Simulation summary

Q: What does DFT-r2SCAN give for Sr3In4Ga2As6 [C2/m, monoclinic]?
A: The bulk modulus is 52 GPa.